[phonons alone in r2SCAN, at 300 K] Sc2Ni2Sn (space group Immm): electron mean free path at room temperature = 4.9 nm
[phonons alone in PBEsol, at 300 K] BePt2Sr2 (space group Immm): electron mean free path at room temperature = 10.2 nm
[phonons alone in PBEsol, at 300 K] NbInS2 (space group P63/mmc): electron mean free path at room temperature = 5.9 nm
[phonons alone in PBEsol, at 300 K] Au2ScYSi2 (space group P-6m2): electron mean free path at room temperature = 20.1 nm
[phonons alone in PBEsol, at 300 K] RuWTa2 (space group Fm-3m): electron mean free path at room temperature = 30.8 nm
[phonons alone in PBEsol, at 300 K] Li2PtAl (space group F-43m): electron mean free path at room temperature = 12.9 nm
[phonons alone in PBEsol, at 300 K] Ti7C (space group R3m): electron mean free path at room temperature = 2.6 nm
[phonons alone in PBEsol, at 300 K] Th3C2N (space group P-3m1): electron mean free path at room temperature = 3.5 nm
[phonons alone in PBEsol, at 300 K] LiAg2 (space group P-3m1): electron mean free path at room temperature = 24.6 nm
[phonons alone in PBEsol, at 300 K] Al5Li2H (space group R-3m): electron mean free path at room temperature = 13.1 nm
[phonons alone in PBEsol, at 300 K] W-phase Zn2MgY: electron mean free path at room temperature = 11.6 nm
[phonons alone in PBEsol, at 300 K] TiB (space group Pnma): electron mean free path at room temperature = 7.4 nm
[phonons alone in PBEsol, at 300 K] Nb4C3 (space group Pm-3m): electron mean free path at room temperature = 3.7 nm
[phonons alone in PBEsol, at 300 K] NiLiH2 (space group P4/mmm): electron mean free path at room temperature = 16.2 nm
[phonons alone in PBEsol, at 300 K] Al2NiLi (space group Fm-3m): electron mean free path at room temperature = 21.5 nm
[phonons alone in PBEsol, at 300 K] MoPt2-type Pt2V: electron mean free path at room temperature = 7.5 nm
[phonons alone in r2SCAN, at 300 K] Sn4Co4Pa3Th (space group I-42m): electron mean free path at room temperature = 1.7 nm
[phonons alone in PBEsol, at 300 K] YCaSi2 (space group Amm2): electron mean free path at room temperature = 6.2 nm
[phonons alone in r2SCAN, at 300 K] PtRhMg2 (space group Fm-3m): electron mean free path at room temperature = 32.7 nm
[phonons alone in PBEsol, at 300 K] SrNiSn2 (space group Cmcm): electron mean free path at room temperature = 6.4 nm
[phonons alone in r2SCAN, at 300 K] TcTa (space group Pm-3m): electron mean free path at room temperature = 49.0 nm
[phonons alone in r2SCAN, at 300 K] antiperovskite Pt3SrP: electron mean free path at room temperature = 2.5 nm
[phonons alone in PBEsol, at 300 K] Sc2CO (space group P4/mmm): electron mean free path at room temperature = 24.9 nm
[phonons alone in r2SCAN, at 300 K] ZnMo2Ti3 (space group P-3m1): electron mean free path at room temperature = 2.9 nm
[phonons alone in PBEsol, at 300 K] Zr2Tc (space group I4/mmm): electron mean free path at room temperature = 3.3 nm
[phonons alone in PBEsol, at 300 K] Cd2PtPd (space group P4/mmm): electron mean free path at room temperature = 38.4 nm
[phonons alone in PBEsol, at 300 K] GaRhLi2 (space group F-43m): electron mean free path at room temperature = 12.4 nm
[phonons alone in PBEsol, at 300 K] RbCu2Si (space group R-3m): electron mean free path at room temperature = 7.6 nm
[phonons alone in r2SCAN, at 300 K] PtTcHfSc (space group F-43m): electron mean free path at room temperature = 33.6 nm
[phonons alone in PBEsol, at 300 K] CuLuGe (space group P63mc): electron mean free path at room temperature = 22.9 nm
[phonons alone in PBEsol, at 300 K] Ti2B2C (space group R-3m): electron mean free path at room temperature = 44.2 nm
[phonons alone in PBEsol, at 300 K] Cu2CsSi (space group R-3m): electron mean free path at room temperature = 6.3 nm